Computed values

Y3NiB7 (Cmcm) by r2SCAN → interband ε2 (0.5 eV) 69, interband ε2 (0.75 eV) 33, interband ε2 (1 eV) 19, interband ε2 (1.25 eV) 12, interband ε2 (1.5 eV) 12, interband ε2 (2 eV) 13